Calculated properties

According to r²SCAN, Al<sub>2</sub>CoFe<sub>2</sub>RhTi<sub>2</sub> (space group P-4m2) has an electrons per atom (filled shells, Ti 3d) of 2.9, a band centre from the valence band top (filled shells, Ti 3d) of -2.47 eV, an electrons per atom (filled shells, Fe 3d) of 7.1, a band centre from the valence band top (filled shells, Fe 3d) of -1.54 eV, an electrons per atom (filled shells, Co 3d) of 7.9 and a band centre from the valence band top (filled shells, Co 3d) of -2.16 eV.
At the r²SCAN level, Ba<sub>5</sub>CaMg<sub>6</sub> (space group Immm) shows an electrons per atom (filled shells, Ba 5p) of 6.0 and a band centre from the Fermi level (filled shells, Ba 5p) of -14.22 eV.
According to r²SCAN, Cu<sub>5</sub>Rh (space group C2/m) has an electrons per atom (filled shells, Rh 4d) of 8.7, a band centre from the Fermi level (filled shells, Rh 4d) of -2.17 eV, an electrons per atom (filled shells, Cu 3d) of 9.8 and a band centre from the Fermi level (filled shells, Cu 3d) of -2.74 eV.
At the r2SCAN+rVV10 level, PdSb<sub>3</sub>Sr (space group Pbcm) shows an electrons per atom (filled shells, Pd 4d) of 9.3, a band centre from the Fermi level (filled shells, Pd 4d) of -3.74 eV, an electrons per atom (filled shells, Sb 5s) of 1.8, a band centre from the Fermi level (filled shells, Sb 5s) of -9.26 eV, an electrons per atom (filled shells, Sb 5p) of 3.6 and a band centre from the Fermi level (filled shells, Sb 5p) of -2.84 eV.